DFT results

(2×1) Si(001) with H termination everywhere else, band of the rock of GeH2 bonded to two Ge (mixed with the motion of the slab's own bonds; rock of GeH3 bonded to Ge; one mode per cell) at the reacting site after the step Ge2H6(g) → Ge2H5* + H* (at the two atoms of one dimer (bare Si and bare Ge)), 2.4 nm² cell by DFT-PBEsol (remark: the product may have lower forms; less sure, as it couples to atoms that were held) -> ν̃_harm 302 cm-1
OH-terminated α-cristobalite SiO2(101) with 4.9 single Si-OH groups per nm², band of the bend of OH bonded to Si (mixed with the Si-O stretch of OH bonded to Si; motion of the slab's own bonds; one mode per cell) at the reacting site before the step O-H* + Hf(MeCp)2Me(OMe) → O-Hf(MeCp)2Me* + MeOH, 1.6 nm² cell by DFT-PBEsol (remark: such values missed their lab check in r2SCAN+rVV10) -> ν̃_harm 989 cm-1
polar orthorhombic hafnium(IV) oxide in Pca2_1, substitutional Si on the Hf site adjacent to the Hf vacancy, charge -4, C1 symmetry, local vibrational mode: the highest of 3, mainly a stretch of O-Si by DFT-r2SCAN (remark: its lab check passed, but had no case like this) -> ν_harm 1055 cm-1, wavenumber ν̃ in the harmonic approximation (Si-30 replacing Si-28 on the defect's Si site) 1042 cm-1, harmonic wavenumber after ¹⁶O → ¹⁸O isotopic substitution of one oxygen atom 1.58 Å from the defect's silicon 1021 cm-1
a-InGaZnO4 (6.9 OH/nm²), band of the Ga-O stretch of OH bonded to Ga and In (one mode per cell) at the reacting site before the step O-GaMe2* + H2O → O-GaMe(OH)* + CH4 (earlier: GaMe3 binds at O-H and loses Me as CH4), 1.2 nm² cell by rev-vdW-DF2 (remark: such values missed their lab check in r2SCAN+rVV10; one small patch, and a learned potential made the glass; less sure, as it couples to atoms that were held) -> ν̃_harm 522 cm-1
bare Mo(110), band of the symmetric Mo-N stretch of NH2 bonded to two Mo (one mode per cell) at the reacting site before the step NH2* → NH* + H* (earlier: NH2 is adsorbed alone), 1.1 nm² cell by rev-vdW-DF2 (remark: such values missed their lab check in r2SCAN+rVV10) -> ν̃_harm 504 cm-1
β-Si3N4(0001) with surface densities of 6.0 nm⁻² for NH2 and 6.0 nm⁻² for NH, band of the torsion of NH2 bonded to Si (mixed with the wag of NH2 bonded to Si; bend of NH bonded to two Si; one mode per cell) at the reacting site after the step N-HfCl(NH2)2* + NH3 → N-Hf(NH2)3* + HCl (earlier: HfCl4 binds at N-H and loses Cl as HCl, then NH3 replaces the grafted group's Cl with NH2, releasing HCl (twice)), 1.5 nm² cell by r2SCAN+rVV10 (remark: such values missed their lab check in r2SCAN+rVV10; the product may have lower forms; less sure, as it couples to atoms that were held) -> ν̃_harm 719 cm-1